amorphous InGaZnO4 of low density (4.75 g/cm³), Zn atom (bonded to 3 O at 1.89 to 1.96 Å), defect-free, quenched sample 2 by r2SCAN meta-GGA (remark: such values missed their lab check; a learned potential made the glass) => ⁶⁷Zn NQCC (C_Q) 50.0 MHz, EFG asymmetry parameter η 0.46